First-principles data

Formula & Space group & Case & Method & Remark & Result \\
\hline
zinc-blende SiGe & F-43m & Y on Si's site, an ordered alloy, in its lowest form at each charge & DD-r2SCAN & not checked against measurements & relaxation volume for q = -1, E$_{F}$ at the VBM 13.6 Å^3; relaxation volume at charge -1, Fermi level at the bottom of the conduction band 16.2 Å^3; linear strain dependence of the formation energy under in-plane biaxial tension on (001), defect charge -1, Fermi level pinned at the valence band edge -95 meV/%; lowest slope of formation energy vs. tensile strain among defect orientations, uniaxial stress along [110], charge -1, Fermi level at the valence band maximum -61 meV/%; upper limit over orientations of the formation energy vs. tensile strain slope, uniaxial stress along [110], charge -1, Fermi energy at the valence band edge -31 meV/% \\
fcc Ir & - & In substitutional (InIr) & PBEsol & this method missed its lab check & trace of the relaxation volume tensor 4.5 Å^3; formation energy sensitivity to equibiaxial tensile strain in the (111) plane, ∂E$_{form}$/∂ε -162 meV/%; dE_f/dε (uniaxial stress ∥ [100], tensile ε > 0) -47 meV/% \\
InGaZnO$_{4}$ & No. 10 & substitutional Li on the Zn site (LiZn), ordered-cation model, ground-state structure for each q & DD-r2SCAN & not checked against measurements & relaxation volume for q = -1, E$_{F}$ at the VBM -3.4 Å^3; relaxation volume at charge -1, Fermi level at the bottom of the conduction band -7.1 Å^3; linear strain dependence of the formation energy under in-plane biaxial tension on (001), defect charge -1, Fermi level pinned at the valence band edge -54 meV/%; dE_f/dε (uniaxial stress ∥ [100], tensile ε > 0, q = -1, E$_{F}$ = E$_{VBM}$) -10 meV/% \\
MnP-type NiSi & - & substitutional Sb on the Si site (SbSi) & r2SCAN & not checked against measurements & trace of the relaxation volume tensor 10.5 Å^3; formation energy sensitivity to equibiaxial tensile strain in the (001) plane, ∂E$_{form}$/∂ε -158 meV/%; dE_f/dε (uniaxial stress ∥ [100], tensile ε > 0) -39 meV/% \\
hcp Ru & No. 194 & Al substitutional (AlRu) & PBEsol & this method missed its lab check & trace of the relaxation volume tensor 0.7 Å^3; formation energy sensitivity to equibiaxial tensile strain in the (001) plane, ∂E$_{form}$/∂ε 11 meV/%; dE_f/dε (uniaxial stress ∥ [100], tensile ε > 0) 4 meV/% \\
cubic Y$_{2}$O$_{3}$ & - & pair made of interstitial O and interstitial O (O$_{\mathrm{i}}$–O$_{\mathrm{i}}$), most stable configuration of each charge state & DD-r2SCAN & not checked against measurements & relaxation volume for q = +1, E$_{F}$ at the VBM 16.7 Å^3; relaxation volume at charge +1, Fermi level at the bottom of the conduction band 21.4 Å^3 \\
alpha-quartz SiO2 & P3221 & interstitial Si, in its lowest form at each charge & r2SCAN & a doubtful state; depends on the cell's size; not checked against measurements & relaxation volume for q = +1, E$_{F}$ at the VBM 41.4 Å^3; relaxation volume at charge +1, Fermi level at the bottom of the conduction band 56.3 Å^3 \\
ScSi & No. 63 & Cl interstitial (Cl$_{\mathrm{i}}$) & r2SCAN & - & relaxation volume V$_{rel}$ calculated with a supercell of 192 lattice sites 21.7 Å^3; separation between the defect atom and its nearest Sc neighbour 2.38 Å; Q$_{Bader}$(Cl), defect atom -1.03 e \\
hexagonal La$_{2}$O$_{3}$ & No. 164 & substitutional Si on the La site (SiLa), most stable configuration of each charge state & r2SCAN & not checked against measurements & relaxation volume for q = +1, E$_{F}$ at the VBM -2.1 Å^3; relaxation volume at charge +1, Fermi level at the bottom of the conduction band -1.8 Å^3; linear strain dependence of the formation energy under in-plane biaxial tension on (001), defect charge +1, Fermi level pinned at the valence band edge 286 meV/%; dE_f/dε (uniaxial stress ∥ [100], tensile ε > 0, q = +1, E$_{F}$ = E$_{VBM}$) 55 meV/% \\
wurtzite AlN & P63mc & Cd on Al's site, in its lowest form at each charge & DD-r2SCAN & not checked against measurements & relaxation volume for q = -1, E$_{F}$ at the VBM 10.4 Å^3; relaxation volume at charge -1, Fermi level at the bottom of the conduction band 3.4 Å^3; linear strain dependence of the formation energy under in-plane biaxial tension on (001), defect charge -1, Fermi level pinned at the valence band edge -311 meV/%; dE_f/dε (uniaxial stress ∥ [100], tensile ε > 0, q = -1, E$_{F}$ = E$_{VBM}$) -111 meV/% \\
RuAl & No. 221 & interstitial N diffusion, highest saddle point along the three-dimensional migration path, N adjacent to 2 Ru and 2 Al & r2SCAN & rough, from a coarse k-mesh & trace of the relaxation volume tensor 10.6 Å^3 \\
Al$_{3}$Ta & No. 139 & Cl interstitial (Cl$_{\mathrm{i}}$), Strukturbericht D0_22 & r2SCAN & another form has nearly the same energy & relaxation volume V$_{rel}$ calculated with a supercell of 256 lattice sites 26.7 Å^3; separation between the defect atom and its nearest Al neighbour 2.19 Å \\
zincite (ZnO) & - & pair made of substitutional Na on the Zn site and a vacant O site (NaZn–VO), most stable configuration of each charge state & DD-r2SCAN & not checked against measurements & relaxation volume for q = +1, E$_{F}$ at the VBM 13.1 Å^3; relaxation volume at charge +1, Fermi level at the bottom of the conduction band 15.6 Å^3; linear strain dependence of the formation energy under in-plane biaxial tension on (001), defect charge +1, Fermi level pinned at the valence band edge -169 meV/%; lowest slope of formation energy vs. tensile strain among defect orientations, uniaxial stress along [100], charge +1, Fermi level at the valence band maximum -49 meV/%; upper limit over orientations of the formation energy vs. tensile strain slope, uniaxial stress along [100], charge +1, Fermi energy at the valence band edge -45 meV/% \\
diamond (C) & - & Ge-vacancy complex (GeC–VC), most stable configuration of each charge state & DD-r2SCAN & - & relaxation volume for q = -2, E$_{F}$ at the VBM 5.7 Å^3; relaxation volume at charge -2, Fermi level at the bottom of the conduction band 4.0 Å^3; linear strain dependence of the formation energy under in-plane biaxial tension on (001), defect charge -2, Fermi level pinned at the valence band edge -297 meV/%; lowest slope of formation energy vs. tensile strain among defect orientations, uniaxial stress along [110], charge -2, Fermi level at the valence band maximum -318 meV/%; upper limit over orientations of the formation energy vs. tensile strain slope, uniaxial stress along [110], charge -2, Fermi energy at the valence band edge 24 meV/% \\
Au & No. 225 & interstitial H diffusion, H in 4-fold Au coordination at the rate-determining saddle point for three-dimensional diffusion & r2SCAN & rough, from a coarse k-mesh & trace of the relaxation volume tensor 3.1 Å^3 \\
bixbyite In$_{2}$O$_{3}$ & - & substitutional Mo on the In site (MoIn), most stable configuration of each charge state & DD-r2SCAN & not checked against measurements & relaxation volume for q = +3, E$_{F}$ at the VBM 0.8 Å^3; relaxation volume at charge +3, Fermi level at the bottom of the conduction band 17.9 Å^3; lower bound over defect orientations of the formation energy change per unit tensile biaxial strain in the (001) plane, charge +3, Fermi level at VBM -26 meV/%; largest (most positive) strain derivative of the formation energy among defect orientations, (001) biaxial tension, charge state +3, Fermi level at the valence band maximum 0 meV/%; lowest slope of formation energy vs. tensile strain among defect orientations, uniaxial stress along [110], charge +3, Fermi level at the valence band maximum -21 meV/%; upper limit over orientations of the formation energy vs. tensile strain slope, uniaxial stress along [110], charge +3, Fermi energy at the valence band edge 3 meV/% \\
diamond-cubic Ge & Fd-3m & Ga on Ge's site, in its lowest form at each charge & r2SCAN & - & relaxation volume for q = -1, E$_{F}$ at the VBM 0.4 Å^3; relaxation volume at charge -1, Fermi level at the bottom of the conduction band -7.0 Å^3; linear strain dependence of the formation energy under in-plane biaxial tension on (001), defect charge -1, Fermi level pinned at the valence band edge -2 meV/%; dE_f/dε (uniaxial stress ∥ [110], tensile ε > 0, q = -1, E$_{F}$ = E$_{VBM}$) -1 meV/% \\
rhombohedral LaAlO3 & R-3c & vacancy of Al next to a vacancy of O, in its lowest form at each charge & HSE06 & rough, as the host's stress is far from linear; not checked against measurements & relaxation volume for q = -3, E$_{F}$ at the VBM 7.1 Å^3; relaxation volume at charge -3, Fermi level at the bottom of the conduction band 11.5 Å^3; linear strain dependence of the formation energy under in-plane biaxial tension on (001), defect charge -3, Fermi level pinned at the valence band edge -112 meV/%; lowest slope of formation energy vs. tensile strain among defect orientations, uniaxial stress along [100], charge -3, Fermi level at the valence band maximum -95 meV/%; upper limit over orientations of the formation energy vs. tensile strain slope, uniaxial stress along [100], charge -3, Fermi energy at the valence band edge 12 meV/% \\
monoclinic Ga$_{2}$O$_{3}$ & - & pair made of substitutional N on the O site and substitutional Si on the Ga site (NO–SiGa), most stable configuration of each charge state & DD-r2SCAN & not checked against measurements & Ω$_{rel}$ at q = 0 -3.0 Å^3; slope of the defect formation energy versus biaxial strain in the (001) plane (tensile positive) for charge state 0 32 meV/%; formation energy change per unit tensile strain under [100] uniaxial stress, defect charge 0 -22 meV/% \\
3C-SiC & No. 216 & carbon–silicon divacancy (VC–VSi), most stable configuration of each charge state & r2SCAN & not checked against measurements & relaxation volume for q = -1, E$_{F}$ at the VBM -1.1 Å^3; relaxation volume at charge -1, Fermi level at the bottom of the conduction band -0.6 Å^3; lower bound over defect orientations of the formation energy change per unit tensile biaxial strain in the (001) plane, charge -1, Fermi level at VBM -30 meV/%; largest (most positive) strain derivative of the formation energy among defect orientations, (001) biaxial tension, charge state -1, Fermi level at the valence band maximum 46 meV/%; lowest slope of formation energy vs. tensile strain among defect orientations, uniaxial stress along [110], charge -1, Fermi level at the valence band maximum -27 meV/%; upper limit over orientations of the formation energy vs. tensile strain slope, uniaxial stress along [110], charge -1, Fermi energy at the valence band edge 51 meV/% \\
alpha-Al$_{2}$O$_{3}$ & No. 167 & substitutional As on the Al site (AsAl), most stable configuration of each charge state & DD-r2SCAN & not checked against measurements & relaxation volume for q = -1, E$_{F}$ at the VBM 12.7 Å^3; relaxation volume at charge -1, Fermi level at the bottom of the conduction band 4.6 Å^3 \\
diamond cubic Si & No. 227 & Co substitutional (CoSi), most stable configuration of each charge state & r2SCAN & - & relaxation volume for q = -1, E$_{F}$ at the VBM -5.9 Å^3; relaxation volume at charge -1, Fermi level at the bottom of the conduction band -3.0 Å^3; lower bound over defect orientations of the formation energy change per unit tensile biaxial strain in the (001) plane, charge -1, Fermi level at VBM -37 meV/%; largest (most positive) strain derivative of the formation energy among defect orientations, (001) biaxial tension, charge state -1, Fermi level at the valence band maximum 86 meV/%; lowest slope of formation energy vs. tensile strain among defect orientations, uniaxial stress along [110], charge -1, Fermi level at the valence band maximum -17 meV/%; upper limit over orientations of the formation energy vs. tensile strain slope, uniaxial stress along [110], charge -1, Fermi energy at the valence band edge 40 meV/% \\
Pd2Si & P-62m & F trapped at a vacancy of Si, the lowest of the inequivalent Si sites, F next to 1 Si, host Si displaced off the lattice sites & r2SCAN & rough, from a coarse k-mesh & trace of the relaxation volume tensor 6.2 Å^3 \\
zinc-blende InP & F-43m & As on P's site next to a vacancy of P, in the lowest form on its migration path & HSE06 & a rival form or path lies close; the same calculation in r2SCAN missed its lab check & relaxation volume for q = +1, E$_{F}$ at the VBM -2.0 Å^3; relaxation volume at charge +1, Fermi level at the bottom of the conduction band 12.1 Å^3 \\
C54 TiSi$_{2}$ & No. 70 & substitutional P on the Ti site (PTi) & RPBE & not checked against measurements & trace of the relaxation volume tensor 4.7 Å^3; formation energy sensitivity to equibiaxial tensile strain in the (001) plane, ∂E$_{form}$/∂ε -56 meV/%; dE_f/dε (uniaxial stress ∥ [100], tensile ε > 0) 29 meV/% \\
baddeleyite (ZrO$_{2}$) & - & pair made of interstitial O and interstitial O (O$_{\mathrm{i}}$–O$_{\mathrm{i}}$), most stable configuration of each charge state & HSE06 & not checked against measurements & relaxation volume for q = +1, E$_{F}$ at the VBM 8.7 Å^3; relaxation volume at charge +1, Fermi level at the bottom of the conduction band 8.1 Å^3 \\
wurtzite GaN & - & substitutional Ag on the Ga site (AgGa), most stable configuration of each charge state & r2SCAN & not checked against measurements & relaxation volume for q = -2, E$_{F}$ at the VBM 9.4 Å^3; relaxation volume at charge -2, Fermi level at the bottom of the conduction band -2.1 Å^3; linear strain dependence of the formation energy under in-plane biaxial tension on (001), defect charge -2, Fermi level pinned at the valence band edge -114 meV/%; dE_f/dε (uniaxial stress ∥ [100], tensile ε > 0, q = -2, E$_{F}$ = E$_{VBM}$) -38 meV/% \\
periclase (MgO) & - & pair made of substitutional Na on the Mg site and a vacant O site (NaMg–VO), most stable configuration of each charge state & DD-r2SCAN & not checked against measurements & relaxation volume for q = -1, E$_{F}$ at the VBM 7.3 Å^3; relaxation volume at charge -1, Fermi level at the bottom of the conduction band -3.1 Å^3; lower bound over defect orientations of the formation energy change per unit tensile biaxial strain in the (001) plane, charge -1, Fermi level at VBM -140 meV/%; largest (most positive) strain derivative of the formation energy among defect orientations, (001) biaxial tension, charge state -1, Fermi level at the valence band maximum -102 meV/%; lowest slope of formation energy vs. tensile strain among defect orientations, uniaxial stress along [110], charge -1, Fermi level at the valence band maximum -66 meV/%; upper limit over orientations of the formation energy vs. tensile strain slope, uniaxial stress along [110], charge -1, Fermi energy at the valence band edge -48 meV/% \\
rutile GeO$_{2}$ & No. 136 & substitutional Co on the Ge site (CoGe), most stable configuration of each charge state & DD-r2SCAN & not checked against measurements & relaxation volume for q = -1, E$_{F}$ at the VBM 0.7 Å^3; relaxation volume at charge -1, Fermi level at the bottom of the conduction band -7.7 Å^3; linear strain dependence of the formation energy under in-plane biaxial tension on (001), defect charge -1, Fermi level pinned at the valence band edge -16 meV/%; dE_f/dε (uniaxial stress ∥ [100], tensile ε > 0, q = -1, E$_{F}$ = E$_{VBM}$) -4 meV/% \\
sinoite (Si$_{2}$N$_{2}$O) & - & oxygen divacancy (VO–VO), most stable configuration of each charge state & HSE06 & not checked against measurements & Ω$_{rel}$ at q = 0 -18.1 Å^3; slope of the defect formation energy versus biaxial strain in the (001) plane (tensile positive) for charge state 0 451 meV/%; formation energy change per unit tensile strain under [100] uniaxial stress, defect charge 0 323 meV/% \\
fcc Ni & - & Nb substitutional (NbNi) & PBEsol & the same calculation in RPBE missed its lab check & trace of the relaxation volume tensor 6.2 Å^3; formation energy sensitivity to equibiaxial tensile strain in the (111) plane, ∂E$_{form}$/∂ε -125 meV/%; dE_f/dε (uniaxial stress ∥ [100], tensile ε > 0) -24 meV/% \\
Cu & No. 225 & Fe substitutional (FeCu) & PBEsol & this method missed its lab check & trace of the relaxation volume tensor 0.5 Å^3; formation energy sensitivity to equibiaxial tensile strain in the (111) plane, ∂E$_{form}$/∂ε -6 meV/%; dE_f/dε (uniaxial stress ∥ [100], tensile ε > 0) -1 meV/% \\